Simulation summary

Task: estimate the PBE result for CeIr₃B₂ in P6/mmm.
Answer: formation energy per atom -0.66 eV/atom

Q: What does r2SCAN give for cubic gallium(III) antimonide?
A: The atomic volume is 28.8 Å³/atom.

Task: estimate the r2SCAN result for GdTiSbO₆ in P312.
Answer: bulk elastic modulus 158 GPa

Task: estimate the r2SCAN result for KCuMnF6 in Pccm.
Answer: atomic volume 13.8 Å³/atom

Q: What does r2SCAN+U give for CaVO3 in P-1?
A: The net magnetization is 0.00 μB per atom.

Task: estimate the HSEsol result for elpasolite cesium sodium lanthanum bromide in Fm-3m.
Answer: theoretical minimum direct band gap 5.48 eV, mass per unit volume 3.97 g/cm3 and E_compound − E_competing phases 28 meV/atom
In experiments on Cs2NaLaBr6 (elpasolite), the density is 3.93 g/cm³ (single crystal, Ce-doped).

Q: What does PBE give for Tl₂GaF₅ in P2₁/m?
A: The formation energy per atom is -2.24 eV/atom.

Task: estimate the r2SCAN result for NaLiBi2O4 in C2.
Answer: formation energy per atom -1.49 eV/atom

Q: What does r2SCAN give for IrCd₂ in Cmcm?
A: The atomic volume is 20.9 Å³/atom.

Q: What does PBE give for GdScBi in I4/mmm?
A: The formation energy per atom is -0.64 eV/atom.

Q: What does r2SCAN give for NaFe2Pd3 in P6/mmm?
A: The atomic volume is 17.2 Å³/atom.

Q: What does r2SCAN give for BaRu2Sb2 in I4/mmm (no spin)?
A: The formation energy per atom is -0.53 eV/atom.